Computed values

YSc2N3 in Immm, at 300 K / r2SCAN / phonon thermal conductivity (κ$_{ph}$) 11 W m⁻¹ K⁻¹ / lattice thermal conductivity without isotope scattering 11 W m⁻¹ K⁻¹ / lattice contribution to the thermal conductivity with 100 nm grains 7.3 W m⁻¹ K⁻¹ / lattice contribution to the thermal diffusivity 4.2 mm²/s / isochoric volumetric heat capacity 2.62 MJ/(m³ K) / C$_{v}$-weighted anharmonic phonon linewidth as % of frequency 2.3
Cs2PdI2Br4 in I4/mmm, no. 139, at 300 K / r2SCAN+rVV10 / κ$_{ph}$ ∥ a 0.43 W m⁻¹ K⁻¹ / lattice thermal conductivity κ$_{l}$ in the b direction 0.43 W m⁻¹ K⁻¹ / κ$_{L}$ along c 0.50 W m⁻¹ K⁻¹
Ba2RhNbO6 in P63/mmc, at 300 K / r2SCAN / κ$_{ph}$ ∥ a 4.7 W m⁻¹ K⁻¹ / lattice thermal conductivity κ$_{l}$ in the b direction 4.7 W m⁻¹ K⁻¹ / κ$_{L}$ along c 4.6 W m⁻¹ K⁻¹
Sr$_{3}$Fe$_{2}$O$_{4}$Cl$_{2}$ in I4/mmm, evaluated at temperature T = 600 K / r2SCAN+U / κ$_{ph}$ ∥ a 2.4 W m⁻¹ K⁻¹ / lattice thermal conductivity κ$_{l}$ in the b direction 2.4 W m⁻¹ K⁻¹ / κ$_{L}$ along c 0.72 W m⁻¹ K⁻¹
Tl$_{2}$Nb$_{6}$VCl$_{18}$ in R-3, evaluated at temperature T = 600 K / r2SCAN+U / κ$_{ph}$ ∥ a 0.28 W m⁻¹ K⁻¹ / lattice thermal conductivity κ$_{l}$ in the b direction 0.28 W m⁻¹ K⁻¹ / κ$_{L}$ along c 0.35 W m⁻¹ K⁻¹
BaSrMnS$_{3}$ in Pnma, evaluated at temperature T = 300 K / r2SCAN+rVV10 / phonon thermal conductivity (κ$_{ph}$) 1.8 W m⁻¹ K⁻¹ / lattice thermal conductivity without isotope scattering 1.8 W m⁻¹ K⁻¹ / lattice contribution to the thermal conductivity with 100 nm grains 1.4 W m⁻¹ K⁻¹ / lattice contribution to the thermal diffusivity 1.2 mm²/s / isochoric volumetric heat capacity 1.54 MJ/(m³ K) / C$_{v}$-weighted anharmonic phonon linewidth as % of frequency 1.8
Mn$_{2}$CrO$_{4}$ in C2/c, evaluated at temperature T = 600 K / r2SCAN+U / phonon thermal conductivity (κ$_{ph}$) 8.1 W m⁻¹ K⁻¹ / lattice thermal conductivity without isotope scattering 8.1 W m⁻¹ K⁻¹ / lattice contribution to the thermal conductivity with 100 nm grains 5.6 W m⁻¹ K⁻¹ / lattice contribution to the thermal diffusivity 2.3 mm²/s / isochoric volumetric heat capacity 3.50 MJ/(m³ K) / C$_{v}$-weighted anharmonic phonon linewidth as % of frequency 2.4
PbFCl-type GdOCl, evaluated at temperature T = 600 K / r2SCAN / phonon thermal conductivity (κ$_{ph}$) 2.7 W m⁻¹ K⁻¹ / lattice thermal conductivity without isotope scattering 2.7 W m⁻¹ K⁻¹ / lattice contribution to the thermal conductivity with 100 nm grains 2.4 W m⁻¹ K⁻¹ / lattice contribution to the thermal diffusivity 1.2 mm²/s / isochoric volumetric heat capacity 2.29 MJ/(m³ K) / C$_{v}$-weighted anharmonic phonon linewidth as % of frequency 5.2